Simulation summary

According to r²SCAN, the Ir_{i} defect in hexagonal gallium nitride (in the q = +3 charge state) (remark: such values missed their lab check, which had only other elements) has a ΔE_B(Ga 2p) relative to the perfect crystal (initial state, mean of 3 atoms 2.3 Å from the defect centre) of 2.14 eV, a ΔE_B(Ga 2p) relative to the perfect crystal (initial state, mean of 3 atoms 2.8 Å from the defect centre) of 1.35 eV and a ΔE_B(Ga 2p) relative to the perfect crystal (initial state, mean of 3 atoms 3.8 Å from the defect centre) of 1.10 eV.
At the r2SCAN on HSE06 geometries level, C on N's site next to Mg on Al's site in wurtzite AlN (P63mc) (charge 0, spin 1, about Cs symmetry, nucleus: N with 4 Al at 1.88 to 1.90 Å, 2.97 Å from the atom with the most spin, mean of 2 alike) (remark: the ground state is unsure; the sign means little, as η is near 1) shows a ¹⁴N nuclear quadrupole coupling constant of 0.26 MHz.